Crystal  Symmetry  System  Theory  Remark  Result
Au substituting for Nb in amorphous Ni60Nb40  -  mean over sites  RPBE on r2SCAN geometries  not checked against measurements; a learned potential made the glass; only 2 sites gave a value  substitutional formation energy referenced to bulk Au and bulk Nb 0.13 eV
polar orthorhombic (Pca21) ZrO2  -  (101) film at +3% biaxial strain, uniform polarization reversal through the tetragonal structure  HSE06 on r2SCAN+rVV10 geometries  the tetragonal structure is distorted  theoretical energy gap (at the transition state) 5.6 eV
indium phosphide  F-43m, No. 216  Ga_P at the In core of the 30° Shockley partial dislocation, Burgers vector 1/6⟨112⟩, line along ⟨110⟩, glide plane (111), core structure: glide set, with its core atoms paired along the line, one defect per 16.7 Å of line  r2SCAN  not checked against measurements  charge transition level ε(+1/0) in the bulk, relative to the VBM 0.26 eV; charge transition level ε(0/-1) in the bulk, relative to the VBM 0.54 eV; charge transition level ε(-1/-2) in the bulk, relative to the VBM 0.87 eV
HfSiO4  I41/amd  La on Hf's site next to Si on Hf's site, in its lowest form at each charge  DD-r2SCAN  the pair may not be bound; not checked against measurements  lowest eigenvalue of the elastic dipole tensor in charge state -3, with the Fermi level at the VBM (positive for lattice expansion) 40.6 eV; elastic dipole tensor, middle principal component, q = -3, E_F at VBM, positive if the defect expands the lattice 45.5 eV; maximum eigenvalue of the elastic dipole tensor P_ij for q = -3 and E_F = E_VBM (positive = expansive) 49.9 eV
one additional F atom incorporated in an amorphous Ru70Ta30 matrix  -  in one cell, at the most stable site, with nearby atoms Ta 2.08, Ta 2.10, Ru 2.33, Ru 2.35 Å away  r2SCAN  a learned potential made the glass  lowest of the three F vibrational frequencies with host atoms fixed 152 cm⁻¹; frozen-host F vibrational frequency ν_2 (second of three in ascending order) 292 cm⁻¹; F vibrational frequency (frozen host, highest of three modes) 429 cm⁻¹
surface reaction SiCl2F2_ads → SiClF2_ads + Cl_ads on CoSi2(110), Co/Si termination  -  -  r2SCAN+rVV10//rev-vdW-DF2  the same calculation in rev-vdW-DF2 missed its lab check  activation energy (E_a) relative to the adsorbed reactant state 0.52 eV; apparent activation energy relative to the gas-phase reactant 0.10 eV
gaseous InF3(SMe2)  -  name: (dimethyl sulfide)trifluoroindium  binary-encounter-Bethe (BEB) theory on G0W0 levels//ωB97X-D3(BJ)  not checked against measurements  electron energy at the peak of the ionisation cross section 92 eV
bare Pt(111)  -  reaction Cu(acac)2 → Cu(acac)* + acac* (dissociative adsorption), 1.07 nm² cell  r2SCAN+rVV10  not checked against measurements; its electronic state is in doubt  ΔE_ads before reaction (negative if bound) -2.98 eV
isolated Sn adatom at the A-type step (square microfacet) of Hf(0001)  -  -  transition-state theory on r2SCAN+rVV10 with PBEsol's prefactor  this method missed its lab check on barriers; the slab's magnetism may be an artefact  terrace site-to-site jump frequency per path at 25 °C 5.5e+08 s⁻¹; terrace site-to-site jump frequency per path at 100 °C 2.8e+09 s⁻¹; terrace site-to-site jump frequency per path at 250 °C 1.7e+10 s⁻¹; terrace site-to-site jump frequency per path at 400 °C 4.8e+10 s⁻¹
rhombohedral perovskite lanthanum aluminate  -  Sr(La)-N(O) associate, charge +2, C1 symmetry, further mode above the host's phonon bands: the 2nd highest of 3, largest on an O with 2 Al and 3 La as neighbours  r2SCAN  -  harmonic frequency 856 cm⁻¹
W(110), with half a layer of O in threefold hollows (2×1)  -  C atom (in C2H5; bonded to 3 H and C) of the adsorbed product of the step ZnEt2 → ZnEt* + Et*, coverage 0.88 per nm²  r2SCAN+rVV10  the product may have lower forms  bond length d(C-H) 1.09 Å; internuclear distance of the carbon-carbon bond 1.54 Å; height z (z = 0 at the top heavy atom of the adsorbate-free surface) 1.9 Å
germanium (100)-(2×1) with a single hydrogen on each dimer atom, after 4.7 H per nm² are replaced by chlorine  -  removal of one surface atom as GeCl4(g), 1.28 nm² cell  rev-vdW-DF2//r2SCAN+rVV10  not checked against measurements; an upper bound  E_removal (easiest site found, any ligands from the surface) 3.91 eV
wurtzite zinc oxide  -  V(Zn)-Ag(Zn) associate, charge +1, spin 1, about C1 symmetry, nucleus: Ag with 4 O at 1.89 to 2.25 Å, part of the defect, 4.67 Å from the atom with the most spin  DD-PBE0 on HSE06 geometries  the ground state is unsure  spin-up minus spin-down electron count in the atom's Voronoi cell 0.006 electrons
amorphous In-Ga-Zn oxide (In:Ga:Zn = 10:1:1)  -  14 non-hydroxyl O atoms (those within 4 Å of the defect) at interstitial H (charge +1; as a hydroxyl; nearest metals In at 2.6 Å, In at 2.6 Å, Zn at 2.7 Å, In at 2.8 Å and In at 3.3 Å)  r2SCAN  not checked against measurements; a learned potential made the glass; without the cell's charged background, about 0.2 eV higher per unit of positive charge  initial-state contribution to the mean oxygen 1s binding-energy shift from the same atoms in the absence of the defect 0.07 eV
amorphous In-Ga-Zn oxide (In:Ga:Zn = 5:1:6)  -  Zn atom (bonded to 4 O; 3.73 Å from the defect) at interstitial H (charge -1; as H on metal; nearest metals Zn at 1.6 Å, Zn at 1.9 Å, In at 2.0 Å, Zn at 2.2 Å and In at 3.4 Å)  HSE06 on r2SCAN geometries  such values missed their lab check; a learned potential made the glass; usually not the lowest form at this charge  zinc-67 quadrupolar coupling C_Q 15.4 MHz
HfO2/SiO2/Si(001)  -  Si dangling bond (backed by two Si and one O) (charge 0; spin moment 1 μB; 0.6 Å into the Si from the Si/SiO2 interface at the channel's upper face; nearest its centre are Si at 0.0 Å, O at 1.7 Å and Si at 2.3 Å) in a stack  PBEsol on HSE06 geometries  atoms' shifts narrowly missed their lab check; one small model of the interface  defect-induced Si 2p core-level binding energy shift (initial-state approximation, mean of 3 atoms at 3.6 Å from the defect centre) 0.03 eV; initial-state Si 2p binding energy shift due to the defect, for a single atom 3.7 Å from the defect centre -0.01 eV; initial-state Si 2p binding energy shift due to the defect, for a single atom 3.8 Å from the defect centre -0.02 eV; initial-state O 1s binding energy shift due to the defect, for a single atom 3.8 Å from the defect centre -0.01 eV; defect-induced Si 2p core-level binding energy shift (initial-state approximation, mean of 2 atoms at 3.9 Å from the defect centre) 0.01 eV; initial-state O 1s binding energy shift due to the defect, for a single atom 4.0 Å from the defect centre 0.00 eV
In2O3 with an amorphous structure  -  O atom (bonded to 4 In; 3.45 Å from the defect) at interstitial H (charge +1; as a hydroxyl; nearest metals In at 2.6 Å, In at 2.6 Å, In at 2.6 Å, In at 2.7 Å and In at 2.8 Å)  r2SCAN  not checked against measurements; a learned potential made the glass; without the cell's charged background, about 0.2 eV higher per unit of positive charge; with the core hole its sign may differ  O 1s BE shift (initial state only) vs. mean O BE of the defect-free film -0.13 eV; initial-state oxygen 1s core-electron binding energy minus that of the same atom without the defect -0.05 eV
β-gallium oxide  -  H(i)-C(O) associate, on the O site with 3 Ga neighbours at a mean 1.91 Å, net spin 0 μB at charge +3 and 1 μB at charge +2, in a metastable form at charge +3  r2SCAN  it has rearranged away from the named sites; one charge is never the lowest (negative U); such values missed their lab check  energy released on relaxing charge state +3 from the equilibrium geometry of charge state +2 to its own 2.08 eV
surface reaction H2O_ads → OH_ads + H_ads on RuAl(110), Al/Ru termination  -  -  harmonic transition-state theory on rev-vdW-DF2  this method missed its lab check on barriers  base-10 logarithm of the forward reaction rate constant in s⁻¹ at 200 °C 8.2; base-10 logarithm of the forward reaction rate constant in s⁻¹ at 300 °C 8.8; base-10 logarithm of the forward reaction rate constant in s⁻¹ at 400 °C 9.3; log10 of the reverse rate constant in s⁻¹ at 300 °C, per site at unit coverages 0.9; base-10 logarithm of the reactive sticking coefficient at 300 °C -1.7
rearranged form of amorphous HfO2 with F  -  recoil ejection of O from the surface, kick along the outward normal to the O atom, which has 2 O-Hf bonds to the surface and lies 2.49 Å below the highest atom, 1.19 nm² cell at 0 K, one trajectory after a recoil of 13.32 eV  r2SCAN molecular dynamics  a learned potential made the glass  maximum restoring force F_max on O 6.16 eV/Å; upward displacement of the O atom at maximum force 1.42 Å; ejection angle from the surface normal as the O clears the surface 4 degrees; in-plane kinetic energy of O on leaving the surface 0.01 eV; kinetic energy in the slab upon escape of the oxygen atom 0.58 eV; greatest atomic displacement in the substrate at the instant the recoiling O escapes 1.03 Å
a-In-Zn-O (cation ratio In:Zn = 1:2)  -  O atom (bonded to 1 In and 3 Zn; 3.70 Å from the defect) at interstitial H (charge +1; as a hydroxyl; nearest metals Zn at 2.2 Å, In at 2.5 Å, In at 2.7 Å, Zn at 2.8 Å and Zn at 2.9 Å)  HSE06 on r2SCAN geometries  such values missed their lab check; a learned potential made the glass  NQCC C_Q for ¹⁷O 3.77 MHz
Al-for-Ga substitution with extra F near the interface of a-SiO2 capping a-InGaZnO4 (model 2)  -  6.4 Å into the amorphous InGaZnO4 from interface 1  HISS  one site in one model; the passivant doesn't stay bonded at the defect; includes a wider rearrangement of the stack; involves a charge at which the stack's own anions bond to each other; the same calculation in HSE06 missed its lab check  +2/-1 trap level above the valence band edge of amorphous InGaZnO4 1.86 eV
Si0.5Ge0.5(100) p(2×2), clean, with buckled (asymmetric) dimers  -  etch step SF6(g) → 2 F (each on 1 Si) + SF4 (on 1 Ge), where the SF4 is held only through its F, with no bond from its S to the surface (SF6 breaking its S-F bond), 1.22 nm² cell  r2SCAN+rVV10  one random arrangement of the alloy  ZPE(TS) − ZPE(adsorbed reactant) -0.07 eV; ZPE(TS) − ZPE(separated reactants) -0.07 eV; zero-point vibrational energy (ZPVE) correction to the pre-reaction adsorption energy 0 eV; ΔE_ZPE for forming the product from the separated reactants -0.10 eV
surface reaction MoF6(ads) + Si(CH3)3(ads) → MoF5(ads) + SiF(CH3)3(ads) on Mo(110)  -  -  optB88-vdW//rev-vdW-DF2  the same calculation in rev-vdW-DF2 missed its lab check; an adsorbed state has a lower form, perhaps behind a barrier; a lower minimum lies just before the saddle; only an estimate, as no saddle converged; further bonds break past the saddle  activation barrier with respect to the separately adsorbed reactants 0.11 eV
copper dialuminide  I4/mcm, No. 140  random distribution of Sb on the Al sublattice, 11.9 per 100 lattice sites, or 18% of the Al sites, atoms at rest, averaged over directions  r2SCAN + Kubo-Greenwood on PBEsol geometries  not fully relaxed  residual resistivity ρ_0 26.6 μΩ cm; concentration-normalised residual resistivity of the defects 2.2 μΩ cm per % of sites
A-lanthanum oxide  -  Cr(La), charge -1, spin 2, about C1 symmetry, nucleus: Cr with 4 O at 2.00 to 2.11 Å, part of the defect and with the most spin  PBEsol on HSE06 geometries  -  spin-up minus spin-down electron count in the atom's Voronoi cell 3.596 electrons
the reaction Ni(iPr-dad)2(g) + 24 H2O(g) → Ni(s) + 12 CO2(g) + 4 HCN(g) + 38 H2(g)  -  iPr-dad: 1,4-diisopropyl-1,4-diazabutadiene  rev-vdW-DF2  this method missed its lab check, putting depositions too far uphill  ZPE-uncorrected reaction energy (electronic energies only) 20.89 eV; ΔG at 200 °C with each gas at 1 bar -2.95 eV; ΔG at 300 °C with each gas at 1 bar -6.40 eV; ΔG at 400 °C with each gas at 1 bar -9.94 eV
iridium oxide  P4_2/mnm, No. 136  Re(i)  RPBE on r2SCAN geometries  not checked against measurements; it pushes an atom of Ir off its site  dissolution energy of Re, referenced to bulk Re 4.25 eV
a-InGaZnO (In:Ga:Zn = 1:3:2)  -  O atom (neighbours Ga at 1.84 Å (which has 4 O), Ga at 1.86 Å (5 O), In at 2.22 Å (6 O)), defect-free, quenched sample 8, 1 eV broadening, energy scale calibrated to ZnO's measured peak  r2SCAN with half a core hole  not checked against measurements; a learned potential made the glass  O K-edge σ_abs at peak 1 of 4 1.05 Mb; σ_peak (O K-edge, 2nd of 4 peaks) 0.95 Mb; σ_peak (O K-edge XAS, peak 3 of 4) 1.04 Mb; oxygen K-edge X-ray absorption cross section at peak 4 of 4 0.53 Mb
β-silicon carbide  -  B(C), net spin 1 μB at charge 0 and 0 μB at charge -1  HSE06  -  mass-weighted displacement ΔQ between charge states 0 and -1 0.76 amu^½ Å; maximum ionic displacement between the 0 and -1 charge states 0.07 Å
normal spinel magnesium aluminate  -  C(O)  DD-RSH-CAM  this charge state isn't settled  minimum C–O interatomic distance in charge state +6 1.26 Å; off-center displacement of C (charge state +6) 2.56 Å
ZnSe (F-43m) with Cl replacing 1.56% of the Se atoms (3.4×10²⁰ cm⁻³)  -  periodic array of neutral dopants, at the undoped r2SCAN lattice, no spin-orbit coupling  LAK on r2SCAN geometries  not checked against measurements  Fermi energy measured from the bottom of the conduction band for rigid filling of the undoped host bands with as many electrons 0.802 eV; rigid-band DOS at E_F of the host at the same n-type carrier concentration 9.2e+20 per eV per cm³